First-principles data

| Compound | Symmetry | System | Theory | Remark | Result |
|---|---|---|---|---|---|
| IrFeCuS4(101) | #74 | - | r2SCAN meta-GGA | - | energy of adsorption of H2O (r²SCAN meta-GGA) -0.94 eV; energy of adsorption of NH3 (r²SCAN meta-GGA) -1.32 eV; adsorption energy of H2O relative to that of NH3 at the r²SCAN level 0.379 eV |
| Al2GaAg8 | #12 | - | r2SCAN meta-GGA | - | energy of adsorption of H2O (r²SCAN meta-GGA) -0.45 eV; energy of adsorption of NH3 (r²SCAN meta-GGA) -0.68 eV; adsorption energy of H2O relative to that of NH3 at the r²SCAN level 0.23 eV |
| AlAg(10-10) | #187 | - | r2SCAN meta-GGA | - | energy of adsorption of H2O (r²SCAN meta-GGA) -0.52 eV; energy of adsorption of NH3 (r²SCAN meta-GGA) -0.84 eV; adsorption energy of H2O relative to that of NH3 at the r²SCAN level 0.322 eV |
| RuTh3(010) | #63 | - | r2SCAN meta-GGA | - | energy of adsorption of H2O (r²SCAN meta-GGA) -0.64 eV; energy of adsorption of NH3 (r²SCAN meta-GGA) -0.70 eV; adsorption energy of H2O relative to that of NH3 at the r²SCAN level 0.058 eV |
| SmRh3 | P63/mmc | (0001) surface | r2SCAN meta-GGA | - | energy of adsorption of H2O (r²SCAN meta-GGA) -0.92 eV; energy of adsorption of NH3 (r²SCAN meta-GGA) -0.92 eV; adsorption energy of H2O relative to that of NH3 at the r²SCAN level 0.00 eV |
| Co3Fe2(110) | #139 | - | r2SCAN meta-GGA | - | energy of adsorption of H2O (r²SCAN meta-GGA) -0.55 eV; energy of adsorption of NH3 (r²SCAN meta-GGA) -0.89 eV; adsorption energy of H2O relative to that of NH3 at the r²SCAN level 0.342 eV |
| Ni15PdAl4 | P4/mmm | (115) surface | r2SCAN meta-GGA | - | energy of adsorption of H2O (r²SCAN meta-GGA) -0.50 eV; energy of adsorption of NH3 (r²SCAN meta-GGA) -0.90 eV; adsorption energy of H2O relative to that of NH3 at the r²SCAN level 0.396 eV |
| ZnRuTm(101) | #74 | - | r2SCAN meta-GGA | - | energy of adsorption of H2O (r²SCAN meta-GGA) -1.01 eV; energy of adsorption of NH3 (r²SCAN meta-GGA) -1.09 eV; adsorption energy of H2O relative to that of NH3 at the r²SCAN level 0.074 eV |
| WAl | P4/nmm | (110) surface, slab: large | r2SCAN meta-GGA | - | energy of adsorption of H2O (r²SCAN meta-GGA) -0.58 eV; energy of adsorption of NH3 (r²SCAN meta-GGA) -1.02 eV; adsorption energy of H2O relative to that of NH3 at the r²SCAN level 0.44 eV |
| PtNi2B(010) | #62 | slab: large | r2SCAN meta-GGA | - | energy of adsorption of H2O (r²SCAN meta-GGA) -0.81 eV; energy of adsorption of NH3 (r²SCAN meta-GGA) -1.18 eV; adsorption energy of H2O relative to that of NH3 at the r²SCAN level 0.375 eV |
| Ag8Y | #139 | slab: large | r2SCAN meta-GGA | −1.06 eV on another face | energy of adsorption of H2O (r²SCAN meta-GGA) -0.32 eV |
| CuIrGd(210) | #62 | slab: large | r2SCAN meta-GGA | - | energy of adsorption of H2O (r²SCAN meta-GGA) -0.85 eV; energy of adsorption of NH3 (r²SCAN meta-GGA) -0.97 eV; adsorption energy of H2O relative to that of NH3 at the r²SCAN level 0.12 eV |
| YCu6Ga6 | Immm | (010) surface | r2SCAN meta-GGA | - | energy of adsorption of H2O (r²SCAN meta-GGA) -0.97 eV; energy of adsorption of NH3 (r²SCAN meta-GGA) -1.13 eV; adsorption energy of H2O relative to that of NH3 at the r²SCAN level 0.163 eV |
| Cr4Ni15Ga | I4/m | (312) surface, slab: large | r2SCAN meta-GGA | - | energy of adsorption of H2O (r²SCAN meta-GGA) -0.82 eV; energy of adsorption of NH3 (r²SCAN meta-GGA) -1.25 eV; adsorption energy of H2O relative to that of NH3 at the r²SCAN level 0.426 eV |
| Ni4CaO6(111) | #63 | - | r2SCAN meta-GGA | - | energy of adsorption of H2O (r²SCAN meta-GGA) -1.07 eV; energy of adsorption of NH3 (r²SCAN meta-GGA) -1.28 eV; adsorption energy of H2O relative to that of NH3 at the r²SCAN level 0.207 eV |
| Cu4Zr3Ge4(121) | #71 | - | r2SCAN meta-GGA | - | energy of adsorption of H2O (r²SCAN meta-GGA) -0.98 eV; energy of adsorption of NH3 (r²SCAN meta-GGA) -1.29 eV; adsorption energy of H2O relative to that of NH3 at the r²SCAN level 0.311 eV |
| ErMo2Al4 | I4/mmm | (110) surface | r2SCAN meta-GGA | - | energy of adsorption of H2O (r²SCAN meta-GGA) -0.96 eV; energy of adsorption of NH3 (r²SCAN meta-GGA) -1.17 eV; adsorption energy of H2O relative to that of NH3 at the r²SCAN level 0.217 eV |
| La3GaO6 | Cmc21 | (110) surface | r2SCAN meta-GGA | - | energy of adsorption of H2O (r²SCAN meta-GGA) -1.18 eV |
| Heusler InAg2Sc(110) | - | - | r2SCAN meta-GGA | - | energy of adsorption of H2O (r²SCAN meta-GGA) -1.10 eV; energy of adsorption of NH3 (r²SCAN meta-GGA) -1.33 eV; adsorption energy of H2O relative to that of NH3 at the r²SCAN level 0.228 eV |
| NiCu2O3(001) | #59 | - | r2SCAN meta-GGA | - | energy of adsorption of H2O (r²SCAN meta-GGA) -0.75 eV; energy of adsorption of NH3 (r²SCAN meta-GGA) -1.04 eV; adsorption energy of H2O relative to that of NH3 at the r²SCAN level 0.288 eV |
| Sn3Co2Mn(001) | #65 | - | r2SCAN meta-GGA | - | energy of adsorption of H2O (r²SCAN meta-GGA) -0.51 eV; energy of adsorption of NH3 (r²SCAN meta-GGA) -0.78 eV; adsorption energy of H2O relative to that of NH3 at the r²SCAN level 0.269 eV |
| In2Co21B6(111) | #225 | - | r2SCAN meta-GGA | - | energy of adsorption of H2O (r²SCAN meta-GGA) -0.69 eV |
| Sn2Mo(0001) | #180 | slab: large | r2SCAN meta-GGA | - | energy of adsorption of H2O (r²SCAN meta-GGA) -0.29 eV; energy of adsorption of NH3 (r²SCAN meta-GGA) -0.51 eV; adsorption energy of H2O relative to that of NH3 at the r²SCAN level 0.225 eV |
| Ni3RhGe4 | Pm | (010) surface, slab: large | r2SCAN meta-GGA | - | energy of adsorption of H2O (r²SCAN meta-GGA) -0.44 eV; energy of adsorption of NH3 (r²SCAN meta-GGA) -0.79 eV; adsorption energy of H2O relative to that of NH3 at the r²SCAN level 0.35 eV |
| Li2ZnGeO4 | Pc | (010) surface | r2SCAN meta-GGA | - | energy of adsorption of H2O (r²SCAN meta-GGA) -1.09 eV |
| Mg3Ag6In | P21/m | (10-2) surface | r2SCAN meta-GGA | - | energy of adsorption of H2O (r²SCAN meta-GGA) -0.72 eV; energy of adsorption of NH3 (r²SCAN meta-GGA) -0.92 eV; adsorption energy of H2O relative to that of NH3 at the r²SCAN level 0.204 eV |
| AlGaCo(101) | #62 | - | r2SCAN meta-GGA | - | energy of adsorption of H2O (r²SCAN meta-GGA) -0.88 eV; energy of adsorption of NH3 (r²SCAN meta-GGA) -1.19 eV; adsorption energy of H2O relative to that of NH3 at the r²SCAN level 0.307 eV |